Simulation summary

a-La–Sr–O (36.1 at.% La, 4.9 at.% Sr and 59 at.% O) | r2SCAN (remark: a learned potential made the glass) | static dielectric constant 24.0
amorphous Si34N29C28H9 at 2.686 g/cm³ | r2SCAN with HSE06's shift (remark: a learned potential made the glass; this method failed a lab check: refractive index) | index of refraction at 633 nm 2.498
a-GaTeSe (atomic ratio Ga:Te:Se = 8:35:57) | r2SCAN with HSE06's shift (remark: a learned potential made the glass) | index of refraction at 1550 nm 3.886
a-GeAsSe (atomic ratio Ge:As:Se = 14:22:64) | r2SCAN with HSE06's shift (remark: a learned potential made the glass) | index of refraction at 1550 nm 2.636
a-Si–B–Na–O (27.6 at.% Si, 5.7 at.% B, 2.1 at.% Na and 64.7 at.% O) | r2SCAN (remark: a learned potential made the glass) | static dielectric constant 4.09
a-Hf–Sc–O (28.2 at.% Hf, 6.2 at.% Sc and 65.6 at.% O) | r2SCAN with HSE06's shift (remark: a learned potential made the glass) | calculated Tauc gap 5.56 eV | index of refraction at 633 nm 2.079
a-GeAsSe (atomic ratio Ge:As:Se = 38:7:55) | r2SCAN (remark: a learned potential made the glass) | static dielectric constant 14.1
a-GeTeSe (atomic ratio Ge:Te:Se = 14:78:8) | r2SCAN with HSE06's shift (remark: a learned potential made the glass; this method failed a lab check: Tauc gap, between like materials) | calculated Tauc gap 0.714 eV
a-Pb–Ga–Te–O (19.7 at.% Pb, 17.1 at.% Ga, 6 at.% Te and 57.3 at.% O) | r2SCAN+rVV10 (remark: a learned potential made the glass) | mass per unit volume 6.799 g/cc | Young's modulus 40.6 GPa | cation coordination number (mean) 4.35 | average bond length 2.151 angstrom | energy of formation ΔEf -1.54 eV/atom
amorphous Al58Si25Ti11La6 oxide | r2SCAN (remark: a learned potential made the glass) | static dielectric constant 9.76
a-Ta–Ti–Ge–Zr–O (16.2 at.% Ta, 5.8 at.% Ti, 5.2 at.% Ge, 3.4 at.% Zr and 69.4 at.% O) | r2SCAN with HSE06's shift (remark: a learned potential made the glass) | calculated Tauc gap 4.46 eV | index of refraction at 633 nm 2.094
amorphous FeSiB alloy (atomic ratio Fe:Si:B = 70:17:13) | r2SCAN (remark: a learned potential made the glass) | mass per unit volume 6.850 g/cc | average coordination number Z 12.0 | average bond length 2.499 angstrom | energy of formation ΔEf -0.0592 eV/atom
a-Ta–Ga–Pb–O (17.9 at.% Ta, 8.6 at.% Ga, 7.9 at.% Pb and 65.6 at.% O) | r2SCAN (remark: a learned potential made the glass) | static dielectric constant 17.5
a-SbTe (atomic ratio Sb:Te = 59:41) | r2SCAN+rVV10 (remark: a learned potential made the glass) | mass per unit volume 5.991 g/cc | Young's modulus 23.8 GPa | average coordination number Z 2.77 | average bond length 2.898 angstrom | energy of formation ΔEf 0.0473 eV/atom
amorphous Si72Sr28 oxynitride with 13% N | r2SCAN with HSE06's shift (remark: a learned potential made the glass) | calculated Tauc gap 5.74 eV | index of refraction at 633 nm 1.613
a-Sn–Zn–Si–O (16.9 at.% Sn, 10.3 at.% Zn, 9.6 at.% Si and 63.2 at.% O) | r2SCAN with HSE06's shift (remark: a learned potential made the glass) | calculated Tauc gap 2.79 eV | index of refraction at 633 nm 1.896
a-Si–Li–B–O (23.6 at.% Si, 12 at.% Li, 4.4 at.% B and 59.9 at.% O) | r2SCAN (remark: a learned potential made the glass) | static dielectric constant 5.43
a-GeAsSe (atomic ratio Ge:As:Se = 29:33:38) | r2SCAN (remark: a learned potential made the glass) | static dielectric constant 16.4
a-Si–B–Al–O (23.9 at.% Si, 8.1 at.% B, 3.2 at.% Al and 64.8 at.% O) | r2SCAN+rVV10 (remark: a learned potential made the glass) | mass per unit volume 2.179 g/cc | Young's modulus 58.2 GPa | cation coordination number (mean) 3.79 | average bond length 1.585 angstrom | energy of formation ΔEf -2.88 eV/atom
amorphous In50Hf30Ga20 oxide | r2SCAN (remark: a learned potential made the glass) | static dielectric constant 15.2
a-Hf–Mg–Zr–Si–O–N (22.7 at.% Hf, 6.2 at.% Mg, 5.5 at.% Zr, 2.2 at.% Si, 56.5 at.% O and 7 at.% N) | r2SCAN (remark: a learned potential made the glass) | static dielectric constant 19.5
a-Zr–Hf–Lu–Ti–O (17.3 at.% Zr, 9.9 at.% Hf, 4.1 at.% Lu, 2.7 at.% Ti and 66 at.% O) | r2SCAN+rVV10 (remark: a learned potential made the glass) | mass per unit volume 6.981 g/cc | Young's modulus 144 GPa | cation coordination number (mean) 6.43 | average bond length 2.128 angstrom | energy of formation ΔEf -3.67 eV/atom
a-La–Si–O–N (36.2 at.% La, 4.9 at.% Si, 48.3 at.% O and 10.6 at.% N) | r2SCAN (remark: a learned potential made the glass) | static dielectric constant 27.0
amorphous Si50B25Ti25 oxide | r2SCAN+rVV10 (remark: a learned potential made the glass) | mass per unit volume 2.433 g/cc | Young's modulus 54.9 GPa | cation coordination number (mean) 3.90 | average bond length 1.633 angstrom | energy of formation ΔEf -2.93 eV/atom